DFT results

At the r²SCAN+rVV10 level, Pb(IO3)2 (Pbcn) shows a mean Bader basin volume (Pb) of 21.2 Å³, a mean Bader basin volume (I) of 15.2 Å³ and a mean Bader basin volume (O) of 14.5 Å³.
At the DFT-r2SCAN level, Ca₅CrN₅ (Pbcm) shows a mean Bader basin volume (Ca) of 13.1 Å³, a mean Bader basin volume (Cr) of 8.5 Å³ and a mean Bader basin volume (N) of 18.5 Å³.
At the DFT-r2SCAN level, KSc₂F₇ (Cmmm) shows a mean Bader basin volume (K) of 20.0 Å³, a mean Bader basin volume (Sc) of 7.9 Å³ and a mean Bader basin volume (F) of 14.6 Å³.
At the DFT-r2SCAN level, La2MgZnS5 (Cmc21) shows a mean Bader basin volume (La) of 20.5 Å³, a mean Bader basin volume (Mg) of 5.8 Å³, a mean Bader basin volume (Zn) of 12.2 Å³ and a mean Bader basin volume (S) of 26.9 Å³.
At the DFT-r2SCAN level, Mg₂CuZn (P4/mmm) shows a mean Bader basin volume (Mg) of 6.1 Å³, a mean Bader basin volume (Cu) of 25.9 Å³ and a mean Bader basin volume (Zn) of 26.7 Å³.
According to DFT-r2SCAN, dissakisite-(La) (CaLaMgAl₂Si₃O₁₂(OH)) has a mean Bader basin volume (Ca) of 11.8 Å³, a mean Bader basin volume (La) of 17.6 Å³, a mean Bader basin volume (Mg) of 4.7 Å³, a mean Bader basin volume (Al) of 3.2 Å³, a mean Bader basin volume (H) of 1.8 Å³ and a mean Bader basin volume (Si) of 2.8 Å³.
At the r²SCAN+rVV10 level, Ba₄PtSeBr₂ (P2/m) shows a mean Bader basin volume (Ba) of 29.9 Å³, a mean Bader basin volume (Pt) of 44.8 Å³, a mean Bader basin volume (Se) of 42.2 Å³ and a mean Bader basin volume (Br) of 42.6 Å³.
According to r²SCAN+rVV10, Fr2NaPuAt6 (Fm-3m) has a mean Bader basin volume (Fr) of 50.9 Å³, a mean Bader basin volume (Na) of 9.6 Å³, a mean Bader basin volume (Pu) of 23.1 Å³ and a mean Bader basin volume (At) of 60.0 Å³.
At the r²SCAN+U level, Ca₅Cu₂Rh₂O₁₂ (P1) shows a mean Bader basin volume (Ca) of 11.6 Å³, a mean Bader basin volume (Cu) of 11.2 Å³, a mean Bader basin volume (Rh) of 9.9 Å³ and a mean Bader basin volume (O) of 13.6 Å³.
At the DFT-r2SCAN level, SrMnPu₂N₄ (Cmcm) shows a mean Bader basin volume (Sr) of 18.0 Å³, a mean Bader basin volume (Mn) of 10.2 Å³, a mean Bader basin volume (Pu) of 17.1 Å³ and a mean Bader basin volume (N) of 14.8 Å³.
At the DFT-r2SCAN level, Ti₁₂PdIn₃ (P4/mmm) shows a mean Bader basin volume (Ti) of 14.8 Å³, a mean Bader basin volume (Pd) of 25.9 Å³ and a mean Bader basin volume (In) of 27.9 Å³.
At the r²SCAN+rVV10 level, K₂CaInSb₂ (Ibam) shows a mean Bader basin volume (K) of 25.5 Å³, a mean Bader basin volume (Ca) of 16.3 Å³, a mean Bader basin volume (In) of 29.7 Å³ and a mean Bader basin volume (Sb) of 59.1 Å³.